Q: What does r2SCAN give for Sc6GeS4 [Cmcm, no. 63]?
A: The incompressibility is 97 GPa.

Task: estimate the r2SCAN result for Th2RuSi3 [Imm2, no. 44].
Answer: incompressibility 129 GPa

Q: What does the RPA on a reaction (on r²SCAN's orbitals) give for Fe3Co4Si [I4/mmm]?
A: The energy released on reaction with solid S (RPA) is 0.82 eV per S atom.

Task: estimate the r2SCAN result for Ta11Al4 [P2/m, no. 10].
Answer: computed E_gap 0.00 eV